## PbMoSe$_3$Te (Pm, No. 6)
rev-vdW-DF2 results
cell volume per atom: 25.7 Å³/atom

## In3Ga2P3Sb2 (Imm2)
DFT (PBEsol) results
cell volume per atom: 26.5 Å³/atom

## rock-salt AlP
HSE06 hybrid DFT results
computed VBM–CBM gap: 0.00 eV
experimental value: AlP (F-43m): band gap 2.52 eV (0 K, indirect)

## SbSe2 (R-3m)
vdW-DF-cx results
DOS within ~0.2 eV of E$_F$: 0.626 states/eV per atom

## Be$_2$SnPbAs$_4$ (I-4, No. 82), at 1 GPa
rVV10 results
remark: doubtful: the gap is so narrow that the bands may be crossed or inverted
computed minimum vertical band gap: 0.292 eV

## LaAg$_4$Al$_3$ (R-3m, No. 166)
PET-OMat-S (machine-learned potential) results
cell volume per atom: 20.0 Å³/atom

## Ga$_5$P$_3$As$_2$ (C2, No. 5), +1.12% shear strain between [010] and [001]
PET-OMat-S (machine-learned potential) results
ΔE vs. the undeformed cell: 0.438 meV/atom
shear stress: 0.604 GPa

## NbCo$_3$ (I4/mmm, No. 139), at 6 GPa
DFT (PBEsol) results
computed VBM–CBM gap: 0.00 eV

## V$_2$IrRh (Cmmm, No. 65), +5.4% shear strain between [100] and [001]
HISS results
computed VBM–CBM gap: 0.00 eV

## CrRuFe$_2$P$_4$ (Pm, No. 6)
TM results
net spin moment: 0.27 Bohr magnetons per atom

## La$_2$Co$_2$Pb (R-3m, No. 166)
r2SCAN+rVV10 results
cell volume per atom: 29.0 Å³/atom

## TiWO$_5$ (C2/c, No. 15)
PBEsol+DMFT results
maximum PM-phase persistent d-shell moment: 0.041 μB
largest instantaneous d-shell magnetic moment: 1.200 μB

## Zr$_2$FeCoNi$_2$GaAl (Pmm2, No. 25)
SevenNet-0 (machine-learned potential) results
Voigt–Reuss–Hill shear modulus: 26.08 GPa
polycrystalline Young's modulus (Hill): 74.03 GPa
ν (Hill average): 0.419
v$_L$ (polycrystal): 4.996 km/s
transverse sound velocity v$_t$ of the polycrystalline aggregate: 1.863 km/s
Debye temperature from elastic wave velocities: 260.5 K

## Sn5Ge6C (Pm)
DFT-LDA results
remark: doubtful: it includes the strain energy of another functional's geometry
heat of formation: 0.32 eV atom⁻¹

## Y$_2$Fe$_2$In (Cmmm, No. 65)
DFT (PBEsol) results
cell volume per atom: 20.0 Å³/atom

## Fe3Co3Pt2Ni2 (P4mm)
EAM (force field) results
remark: doubtful: it relaxed to a cell whose proportions differ from the given one's by over 8%
elastic stiffness c44: 114.3 GPa
ν (Hill average): 0.368
v$_L$ (polycrystal): 4.772 km/s
transverse sound velocity v$_t$ of the polycrystalline aggregate: 2.183 km/s
Debye temperature from elastic wave velocities: 323.2 K